Sc2PuS4 (space group Cmcm)
functional: r2SCAN meta-GGA
distance between the nearest scandium and sulfur atoms: 2.53 angstrom
distance between the nearest plutonium and sulfur atoms: 2.81 angstrom

Ba2Rh2Zn (space group Immm)
functional: r2SCAN meta-GGA
distance between the nearest rhodium and zinc atoms: 2.55 angstrom
distance between the nearest barium and rhodium atoms: 3.24 angstrom

Mg4Ag3Ga (space group P4/mmm)
functional: r2SCAN meta-GGA
distance between the nearest magnesium and silver atoms: 2.86 angstrom
distance between the nearest magnesium and gallium atoms: 2.89 angstrom

Pd2AuGa (space group P4/mmm)
functional: r2SCAN meta-GGA
distance between the nearest palladium and gallium atoms: 2.59 angstrom
distance between the nearest palladium and gold atoms: 2.88 angstrom

Er2OS2 (space group P2_1/c)
functional: r2SCAN meta-GGA
distance between the nearest erbium and oxygen atoms: 2.22 angstrom
distance between the nearest erbium and sulfur atoms: 2.70 angstrom

AgCo3(HPO4)2(PO4) (space group C2/c)
functional: r2SCAN+U
distance between the nearest hydrogen and oxygen atoms: 1.05 angstrom
distance between the nearest phosphorus and oxygen atoms: 1.52 angstrom
distance between the nearest cobalt and oxygen atoms: 2.07 angstrom
distance between the nearest silver and oxygen atoms: 2.37 angstrom

Bi3Cu2Sb3O14 (space group C2/m)
functional: r2SCAN+U
distance between the nearest copper and oxygen atoms: 1.88 angstrom
distance between the nearest antimony and oxygen atoms: 1.94 angstrom
distance between the nearest bismuth and oxygen atoms: 2.38 angstrom

Y2PdPt (space group P2_1/m)
functional: r2SCAN meta-GGA
distance between the nearest yttrium and platinum atoms: 2.86 angstrom
Pd–Pd nearest-neighbor distance: 2.87 angstrom
distance between the nearest yttrium and palladium atoms: 2.92 angstrom